DFT results

Calculations on B1 K1 Se3 Tl2 in P21/m with r²SCAN+rVV10 yield a NN B–Se separation of 1.95 Å, a NN Tl–Se separation of 3.14 Å and a NN K–B separation of 3.17 Å.
Calculations on Ga2 In1 Pd8 in C2/m with r²SCAN yield a NN Pd–Ga separation of 2.48 Å and a NN Pd–In separation of 2.66 Å.
Calculations on Mn1 Sb1 Se3 Tl1 in P21/m with r²SCAN+rVV10 yield a NN Mn–Se separation of 2.51 Å, a NN Sb–Se separation of 2.64 Å and a NN Tl–Se separation of 3.22 Å.
With r²SCAN+rVV10, we obtain for Ce1 Cl6 Li2 in P-31c a NN Li–Cl separation of 2.57 Å and a NN Ce–Cl separation of 2.63 Å.
With r²SCAN, we obtain for Pt4BiP in C2/m a NN Pt–P separation of 2.24 Å and a NN Pt–Bi separation of 2.95 Å.
With r²SCAN+U, we obtain for Ca1 Co2 O10 P2 in Fddd a NN P–O separation of 1.53 Å, a NN Co–O separation of 1.78 Å and a NN Ca–O separation of 2.37 Å.
With r²SCAN, we obtain for Sc2MgZn16 in R3m a shortest Zn–Zn distance of 2.48 Å, a NN Mg–Zn separation of 2.69 Å and a NN Sc–Zn separation of 2.89 Å.
Calculations on Al2 Ba2 La1 Sb4 in C2/m with r²SCAN+rVV10 yield a NN Al–Sb separation of 2.68 Å, a NN La–Sb separation of 3.24 Å and a NN Ba–Sb separation of 3.55 Å.
With r²SCAN, we obtain for As5 Sb1 Sn4 in I4/mmm a NN Sn–As separation of 2.86 Å and a NN Sb–As separation of 2.88 Å.
Calculations on Bi1 Ho1 O6 Sr2 in P21/c with r²SCAN yield a NN Bi–O separation of 2.10 Å, a NN Ho–O separation of 2.22 Å and a NN Sr–O separation of 2.52 Å.
With r²SCAN+U, we obtain for Eu1 Nb1 O6 Sr1 V1 in P1 a NN Nb–O separation of 1.98 Å, a NN V–O separation of 1.99 Å, a NN Eu–O separation of 2.50 Å and a NN Sr–O separation of 2.53 Å.
Calculations on Ag2 Cu1 O6 Se2 in C2/m with r²SCAN+rVV10 yield a NN Se–O separation of 1.66 Å, a NN Cu–O separation of 1.93 Å and a NN Ag–O separation of 2.18 Å.